DFT results

RPBE//r2SCAN+rVV10 gives the reaction OH* + aniline → NHPh* + H2O (surface group's replacement) on α-cristobalite SiO2(101) with 4.9 single silanols per nm² (1.63 nm² cell) (remark: not checked against measurements) an activation barrier (largest rise from a minimum to a saddle) of 2.06 eV and a reverse barrier (largest rise from a minimum to a saddle) of 1.32 eV.